{"formula": "ZrVMn4", "sg": "R3m", "xc": "r²SCAN", "average QTAIM charge of Zr [e]": 1.30, "average QTAIM charge of V [e]": 0.58, "average QTAIM charge of Mn [e]": -0.47}
{"formula": "Nb₁₀Si₃B₃", "sg": "No. 42", "xc": "r²SCAN", "average QTAIM charge of Nb [e]": 0.83, "average QTAIM charge of Si [e]": -1.38, "average QTAIM charge of B [e]": -1.39}
{"formula": "Fe3(PO4)2·4H2O", "sg": "P21/c", "xc": "r2SCAN+U", "average QTAIM charge of Fe [e]": 1.54, "average QTAIM charge of H [e]": 0.64, "average QTAIM charge of P [e]": 3.87, "average QTAIM charge of O [e]": -1.46}
{"formula": "Rb2AgBi", "sg": "Cmcm", "xc": "r2SCAN+rVV10", "average QTAIM charge of Rb [e]": 0.71, "average QTAIM charge of Ag [e]": -0.35, "average QTAIM charge of Bi [e]": -1.07}
{"formula": "SrNiGa", "sg": "No. 12", "xc": "r²SCAN", "average QTAIM charge of Sr [e]": 1.28, "average QTAIM charge of Ni [e]": -0.85, "average QTAIM charge of Ga [e]": -0.44}
{"formula": "TlUO₃Cl", "sg": "No. 11", "xc": "r2SCAN+rVV10", "average QTAIM charge of Tl [e]": 0.84, "average QTAIM charge of U [e]": 2.97, "average QTAIM charge of O [e]": -1.04, "average QTAIM charge of Cl [e]": -0.69}
{"formula": "InHfF₆", "sg": "No. 225", "xc": "r²SCAN", "average QTAIM charge of In [e]": 1.71, "average QTAIM charge of Hf [e]": 2.92, "average QTAIM charge of F [e]": -0.77}
{"formula": "Er(SeO₃)Cl", "sg": "No. 62", "xc": "r²SCAN", "average QTAIM charge of Er [e]": 2.26, "average QTAIM charge of Se [e]": 2.14, "average QTAIM charge of Cl [e]": -0.76, "average QTAIM charge of O [e]": -1.21}
{"formula": "MnRh₁₄Zn", "sg": "No. 38", "xc": "r²SCAN", "average QTAIM charge of Mn [e]": 0.87, "average QTAIM charge of Rh [e]": -0.09, "average QTAIM charge of Zn [e]": 0.45}
{"formula": "Fr2NaInBr6", "sg": "Fm-3m", "xc": "r2SCAN+rVV10", "average QTAIM charge of Fr [e]": 0.87, "average QTAIM charge of Na [e]": 0.87, "average QTAIM charge of In [e]": 1.56, "average QTAIM charge of Br [e]": -0.70}
{"formula": "Sr₂Pt₄Ga₃Bi", "sg": "No. 115", "xc": "r²SCAN", "average QTAIM charge of Sr [e]": 1.45, "average QTAIM charge of Pt [e]": -1.17, "average QTAIM charge of Ga [e]": 0.49, "average QTAIM charge of Bi [e]": 0.31}
{"formula": "Ba₃MgPa₂O₉", "sg": "No. 164", "xc": "r²SCAN", "average QTAIM charge of Ba [e]": 1.59, "average QTAIM charge of Mg [e]": 1.76, "average QTAIM charge of Pa [e]": 2.86, "average QTAIM charge of O [e]": -1.36}
{"formula": "Ba3PbBi6Se13", "sg": "P21/m", "xc": "r2SCAN+rVV10", "average QTAIM charge of Ba [e]": 1.46, "average QTAIM charge of Pb [e]": 0.98, "average QTAIM charge of Bi [e]": 1.13, "average QTAIM charge of Se [e]": -0.93}
{"formula": "Ag₃SbI₂Cl₆", "sg": "No. 12", "xc": "r2SCAN+rVV10", "average QTAIM charge of Ag [e]": 0.51, "average QTAIM charge of Sb [e]": 2.22, "average QTAIM charge of I [e]": -0.30, "average QTAIM charge of Cl [e]": -0.53}
{"formula": "Cs₂UBr₂Cl₄", "sg": "No. 139", "xc": "r2SCAN+U", "average QTAIM charge of Cs [e]": 0.89, "average QTAIM charge of U [e]": 2.36, "average QTAIM charge of Br [e]": -0.68, "average QTAIM charge of Cl [e]": -0.69}
{"formula": "BiTiNbO₆", "sg": "No. 1", "xc": "r²SCAN", "average QTAIM charge of Bi [e]": 2.08, "average QTAIM charge of Ti [e]": 2.33, "average QTAIM charge of Nb [e]": 2.85, "average QTAIM charge of O [e]": -1.21}
{"formula": "LaVON", "sg": "No. 129", "xc": "r²SCAN", "average QTAIM charge of La [e]": 1.92, "average QTAIM charge of V [e]": 1.18, "average QTAIM charge of O [e]": -1.35, "average QTAIM charge of N [e]": -1.75}
{"formula": "GeVO4", "sg": "I41md", "xc": "r2SCAN+U", "average QTAIM charge of Ge [e]": 2.58, "average QTAIM charge of V [e]": 2.26, "average QTAIM charge of O [e]": -1.21}
{"formula": "Sr₃SnBr₄F₄", "sg": "No. 99", "xc": "r²SCAN", "average QTAIM charge of Sr [e]": 1.67, "average QTAIM charge of Sn [e]": 1.47, "average QTAIM charge of Br [e]": -0.76, "average QTAIM charge of F [e]": -0.86}
{"formula": "TlCdCl2F", "sg": "P21/m", "xc": "r2SCAN+rVV10", "average QTAIM charge of Tl [e]": 0.82, "average QTAIM charge of Cd [e]": 1.26, "average QTAIM charge of Cl [e]": -0.65, "average QTAIM charge of F [e]": -0.79}
{"formula": "CsMoF₇", "sg": "No. 205", "xc": "r²SCAN", "average QTAIM charge of Cs [e]": 0.97, "average QTAIM charge of Mo [e]": 3.23, "average QTAIM charge of F [e]": -0.60}
{"formula": "CaCr₂O(PO₄)₂", "sg": "No. 62", "xc": "r2SCAN+U", "average QTAIM charge of Ca [e]": 1.68, "average QTAIM charge of Cr [e]": 1.94, "average QTAIM charge of P [e]": 3.89, "average QTAIM charge of O [e]": -1.48}
{"formula": "Y2CoSn4", "sg": "Amm2", "xc": "r²SCAN", "average QTAIM charge of Y [e]": 1.60, "average QTAIM charge of Co [e]": -0.66, "average QTAIM charge of Sn [e]": -0.63}
{"formula": "Fe10OF19", "sg": "Amm2", "xc": "r2SCAN+U", "average QTAIM charge of Fe [e]": 1.65, "average QTAIM charge of O [e]": -1.22, "average QTAIM charge of F [e]": -0.80}
{"formula": "Cr2MnNi9", "sg": "P4/mmm", "xc": "r²SCAN", "average QTAIM charge of Cr [e]": 0.84, "average QTAIM charge of Mn [e]": 0.68, "average QTAIM charge of Ni [e]": -0.26}
{"formula": "FeNb₄Te₄", "sg": "No. 55", "xc": "r2SCAN+rVV10", "average QTAIM charge of Fe [e]": -0.96, "average QTAIM charge of Nb [e]": 0.98, "average QTAIM charge of Te [e]": -0.74}
{"formula": "ScMgAg", "sg": "P-62m", "xc": "r²SCAN", "average QTAIM charge of Sc [e]": 1.46, "average QTAIM charge of Mg [e]": 1.35, "average QTAIM charge of Ag [e]": -2.81}
{"formula": "Sc₄PdPtCu₂", "sg": "No. 166", "xc": "r²SCAN", "average QTAIM charge of Sc [e]": 1.58, "average QTAIM charge of Pd [e]": -1.84, "average QTAIM charge of Pt [e]": -2.31, "average QTAIM charge of Cu [e]": -1.08}
{"formula": "La₈Ir₄Au", "sg": "No. 166", "xc": "r²SCAN", "average QTAIM charge of La [e]": 1.19, "average QTAIM charge of Ir [e]": -2.02, "average QTAIM charge of Au [e]": -1.42}
{"formula": "BaSr₂Mg₂", "sg": "No. 127", "xc": "r²SCAN", "average QTAIM charge of Ba [e]": 0.57, "average QTAIM charge of Sr [e]": 1.12, "average QTAIM charge of Mg [e]": -1.41}
{"formula": "SrRuGa₆", "sg": "No. 123", "xc": "r²SCAN", "average QTAIM charge of Sr [e]": 1.34, "average QTAIM charge of Ru [e]": -0.94, "average QTAIM charge of Ga [e]": -0.07}
{"formula": "TlHgFeF₆", "sg": "No. 163", "xc": "r2SCAN+U", "average QTAIM charge of Tl [e]": 0.94, "average QTAIM charge of Hg [e]": 1.34, "average QTAIM charge of Fe [e]": 2.13, "average QTAIM charge of F [e]": -0.74}